DFT results

Compound	Space group	Case	Functional	Remark	Work function φ [eV]
hexagonal ordered V2In0.5Ga0.5C	P-6m2, No. 187	(11-20) surface, 7.4 Å film	HSEsol	-	3.83
HfPt2	-	thin film exposing the (101) face, about 13 Å thick ({301} on the underlying tetragonal axes), with Ni for the outermost Pt	HSE06	-	4.29
monoclinic IrNiSe4	C2/m, No. 12	two-dimensional crystal, 1 layer	HSEsol	-	5.63
tetragonal Ir4CuAl5	P4/mmm, No. 123	(110) surface, 8.4 Å film	r²SCAN+D3(BJ)	-	5.04
tetragonal FeCo8	I4/mmm, No. 139	(100) surface, 3.7 Å film	HSE06	doubtful: the run may have ended in a false, metastable or unconverged electronic or spin state	4.09
InPd4Sb3	Imm2	(100) surface, 8.1 Å film	r²SCAN+rVV10	-	4.68
L21 ScNi2Ga	-	(110) surface, 6.3 Å film	PBEsol	-	4.07
orthorhombic ordered In0.8Ga0.2Te0.8Se0.2	Imm2, No. 44	(100) surface, 6.4 Å film	PBEsol	-	4.53
monoclinic MgRuO4	P2/c, No. 13	(001) surface, 7.6 Å film	optB86b-vdW	-	5.93
Nb2TiSe6	-	substitutional phosphorus on the selenium site (P_Se) (next to 1 Nb and 2 Ti) in a sheet, 1 in 18	r²SCAN+rVV10	-	5.17
MnCuGa	P-62m	(10-10) surface, 14.1 Å film	PBEsol	-	4.66
IrGeP	Pmn21	(100) surface, 10.1 Å film	PBEsol	-	4.82
cubic RuPdGa2	Fm-3m, No. 225	(110) surface, 6.4 Å film	PBEsol	-	4.87
NbTe3	-	substitutional zirconium on the niobium site (Zr_Nb) in a sheet, 1 in 8	MS-B86bl	-	4.78
Nb4AuSiC2	P-6m2	(11-20) surface, 7.9 Å film	r2SCAN	-	3.97
orthorhombic BaLaSi2	Cmcm, No. 63	(100) surface, 4.6 Å film	PBEsol	-	2.75
NbSe5	-	two-dimensional crystal	WC	doubtful	4.29
tetragonal HfZrMo	I4mm, No. 107	(100) surface, 6.7 Å film	SG4	doubtful: the cells may differ in a second way, such as a distortion that only some of them made, so their differences needn't come from the stated change	3.42
hexagonal Mg3Pd2Ag3	P-62m, No. 189	(10-10) surface, 18.8 Å film	r2SCAN	-	4.02
SrScAs	I4/mmm	(100) surface, 4.4 Å film	r2SCAN	-	2.91
V-phase Sc2AlSi2	-	(100) surface, 19.6 Å film	r²SCAN+rVV10	-	3.64
monoclinic MnNi4Ge	C2/m, No. 12	(100) surface, 3.7 Å film	HSEsol	doubtful	3.87
PdAuSn6Sb2	-	thin film exposing the (100) face, about 12 Å thick (on the ordered crystal's own axes), with In for the outermost Sn	BEEF-vdW	doubtful: the cells may differ in a second way, such as a distortion that only some of them made, so their differences needn't come from the stated change	4.22
monoclinic Zr5Ru	C2/m, No. 12	(100) surface, 20.5 Å film	HSE06	-	3.30
tetragonal ScNbGe	P4/nmm, No. 129	(001) surface, 22.1 Å film	AM05	-	2.12
SrMgAg5	-	thin film exposing the (100) face, about 7 Å thick, with Li for the outermost Ag	HSE06	-	2.84
V4Mo	R-3m	(0001) surface, 8.7 Å film	r2SCAN	-	3.71
orthorhombic In2AlNP2	Imm2, No. 44	(010) surface, 5.9 Å film	LDA	-	4.78
Mo3S5Te	-	neutral molybdenum vacancy defect (Vac_Mo) (next to 6 S) in a sheet, 27-atom cell	r2SCAN	doubtful	4.95
trigonal CoPt2O6	P-31m, No. 162	(10-10) surface, 13.2 Å film	r2SCAN	-	5.63
tetragonal AuAgIn	I4mm, No. 107	(110) surface, 9.0 Å film	HISS	doubtful	4.33
WRu3CoSi5	P4mm	(110) surface, 4.1 Å film	r²SCAN+rVV10	-	4.91